{"formula": "reaction Hf(CH3O)(MeCp)2(CH3)* + H* → Hf(CH3O)(MeCp)(CH3)* + MeCpH* on Si-terminated HfSi(210) (axes b < c < a)", "case": "MeCpH: 1-methylcyclopentadiene", "xc": "RPBE//rev-vdW-DF2", "remark": "the path may rise further; only an estimate, as no saddle converged", "activation energy E_a (reference: reactants adsorbed separately) [eV]": 1.59}
{"formula": "reaction Ir(cod)(Cp)* + O* → Ir(cyclo[CCHCHCHCH])(cod)* + OH* on Ir(100)", "case": "cod: 1,5-cyclooctadiene", "xc": "RPBE//rev-vdW-DF2", "remark": "a lower minimum lies just before the saddle", "activation energy E_a (reference: reactants adsorbed separately) [eV]": 0.64}
{"formula": "Rh(1,5-cyclooctadiene)* + O* → Rh(cyclo[CCH2CH2CHCHCH2CH2CH])* + OH* on the Rh(100) surface", "case": "cod: 1,5-cyclooctadiene", "xc": "RPBE//rev-vdW-DF2", "activation energy E_a (reference: reactants adsorbed separately) [eV]": 1.11}
{"formula": "(CH3)2NNH2* + O* → CH3N(CH2)NH2* + OH* on Ru(0001) (9.8 O/nm² precoverage)", "case": "slab cell with a surface area of 1.02 nm²", "xc": "RPBE//rev-vdW-DF2", "activation energy E_a (reference: reactants adsorbed separately) [eV]": 1.07, "ΔΔE_TS (covered − clean, each vs. gas phase) [eV]": 0.48}
{"formula": "dmap + H2O2 → Hdmap + OOH, all adsorbed on Cu(111)", "case": "Hdmap: 1-dimethylamino-2-propanol, dmap: 1-dimethylamino-2-propoxide", "xc": "rev-vdW-DF2", "remark": "this method missed its lab check; the top lies below the separated reactants or products", "activation energy E_a (reference: reactants adsorbed separately) [eV]": 0.13}